Compound, Space group, Case, Functional, Remark, Result
aluminum, "Fm-3m, no. 225", "Ti_Al–P_Al defect pair, 2.57 Å pair in a 108-site cell, parent sites 2.82 Å apart, 4 host atoms common to both first shells", r2SCAN meta-GGA, -, shortest P-Al distance 2.72 Å; displacement of P off the lattice site 0.21 Å
IrAl, "Pm-3m, no. 221", "S bound to the Al vacancy, S coordinated by 6 Ir and 2 Al, vacancy formation energy included, S referenced to S2 gas and removed Al to elemental Al", RPBE on rescaled r²SCAN geometries, "not checked against measurements; the real crystal is probably full of vacancies, unlike this ideal one", solution energy (without zero-point energy) 3.95 eV; solution energy (with zero-point energy from r2SCAN) 3.97 eV
"β-Si3N4 (0001) surface with NH2 and NH densities of 6.0 and 6.0 nm⁻², respectively", -, "reaction N-Ti(NMe2)3* + NH3 → N-Ti(NH2)(NMe2)2* + HNMe2 (co-reactant's ligand exchange; following N-H* + Ti(NMe2)4 → N-Ti(NMe2)3* + HNMe2; the grafted Ti is bonded to one NH of the surface), 1.50 nm² supercell", ωB97M-V//r²SCAN+rVV10, r2SCAN+rVV10 missed its lab check on barriers, activation barrier (from the adsorbed state) 0.94 eV; transition-state energy (relative to the separated reactants) 0.59 eV; reverse barrier (from the adsorbed products) 0.35 eV
"H-terminated Ge0.875Sn0.125(001)-(2×1) apart from the reaction site, pseudomorphically strained to Ge (−1.9%)", -, "reaction Cl* + H* → HCl(g) (recombinative desorption) at the two atoms of one dimer (Ge-Cl and Ge-H), 2.56 nm² supercell", RPBE//r²SCAN+rVV10, r2SCAN+rVV10 missed its lab check on barriers; one random arrangement of the alloy, "activation barrier 1.49 eV; reverse barrier (from the adsorbed products) 0.09 eV; overall barrier (largest rise from any state to a later one, desorption included) 1.49 eV"
cyclo[CH2CH2CH2CH2CH]_ads → cyclo[CH2CH2CH2CHCH]_ads + H_ads at the Ni/Si-terminated NiSi(111) surface, -, -, optB88-vdW//rev-vdW-DF2, the same calculation in rev-vdW-DF2 missed its lab check, activation barrier from the adsorbed reactant 1.32 eV
the reaction Ta(NH)Cl3* → TaNCl3* + H* on N-terminated ε-TaN(10-11), -, -, harmonic transition-state theory on optB88-vdW//rev-vdW-DF2, the same calculation in rev-vdW-DF2 missed its lab check on barriers, "log10 of the forward rate constant in s⁻¹ (200 °C) 6.6; log10 of the forward rate constant in s⁻¹ (300 °C) 7.8; log10 of the forward rate constant in s⁻¹ (400 °C) 8.7; log10 of the backward rate constant in s⁻¹ (300 °C, per site at unit coverages) -2.2"
diamond cubic silicon, "Fd-3m, no. 227", "substitutional Zn dopant, lowest-energy configuration for each charge state", DD-r²SCAN, -, "lowest principal value of the elastic dipole (positive if it expands the crystal) (charge -1, Fermi level at the valence band top) -3.8 eV; middle principal value of the elastic dipole (positive if it expands the crystal) (charge -1, Fermi level at the valence band top) 3.7 eV; highest principal value of the elastic dipole (positive if it expands the crystal) (charge -1, Fermi level at the valence band top) 3.7 eV"
amorphous InGaZnO4 of low density (5.24 g/cm³), -, "O atom (neighbours Zn at 1.87 Å (which has 3 O), Zn at 1.98 Å (4 O), Zn at 2.08 Å (4 O), In at 2.20 Å (3 O); 2.55 Å from the defect) at an O vacancy (charge 0; the missing O was bonded to 3 In and 1 Zn; nearest metals In at 1.5 Å, In at 2.0 Å, Zn at 2.8 Å, In at 2.8 Å and In at 3.3 Å), 1 eV broadening, energy scale calibrated to ZnO's measured peak", r²SCAN with a full core hole, such values missed their lab check; a learned potential made the glass, onset of the O K-edge absorption (where the cross-section reaches 0.25 Mb) 531.90 eV; centroid of the O K-edge absorption (over 528 to 548 eV) 538.32 eV; peak energy of the O K-edge absorption (1st of 4 peaks) 533.7 eV; peak energy of the O K-edge absorption (2nd of 4 peaks) 535.5 eV; peak energy of the O K-edge absorption (3rd of 4 peaks) 541.0 eV; peak energy of the O K-edge absorption (4th of 4 peaks) 543.4 eV